formula	symmetry	system	theory	result
Ga$_4$Co$_2$Hf$_3$	P3	neutral Hf on the Ga site (12-fold site), 27-atom supercell	BEEF-vdW	density of states N(E) averaged over approximately E$_F$ ± 0.4 eV 0.507 states/eV per atom
Pt$_2$Mo$_2$TiTa$_3$	I4mm	-	DFT (PBEsol)	density of states N(E) averaged over approximately E$_F$ ± 0.4 eV 0.757 states/eV per atom; ω$_{max}$(Γ) of the simulation cell 258.8 cm⁻¹
NbTa$_4$Ti$_2$	P$\bar{1}$	neutral Ta on the Nb site, 35-atom supercell	DFT (PBEsol)	density of states N(E) averaged over approximately E$_F$ ± 0.4 eV 1.442 states/eV per atom
Ca2Pt4AgGa3	P-4m2	-	r2SCAN-L	density of states N(E) averaged over approximately E$_F$ ± 0.4 eV 0.363 states/eV per atom
Sn$_2$Al$_3$ZnCa$_3$	P31m	In-on-Sn substitution, 1-in-12 replacement	DFT-LDA	density of states N(E) averaged over approximately E$_F$ ± 0.4 eV 0.364 states/eV per atom
CoRh$_5$Mg$_2$B$_2$	P4/mbm	Li-on-Mg substitution, 1-in-8 replacement	r2SCAN meta-GGA	density of states N(E) averaged over approximately E$_F$ ± 0.4 eV 0.410 states/eV per atom; spin polarisation near the Fermi level -22.62 %; total spin moment m$_s$ of the cell 12.8 Bohr magnetons; maximum site-projected spin moment 2.337 Bohr magnetons
Pd$_5$Ti$_3$	P4/mmm	-	vdW-DF2	density of states N(E) averaged over approximately E$_F$ ± 0.4 eV 0.840 states/eV per atom
WAl5	P6322	Re substituting for W, 25% Re	DFT (PBEsol)	density of states N(E) averaged over approximately E$_F$ ± 0.4 eV 0.208 states/eV per atom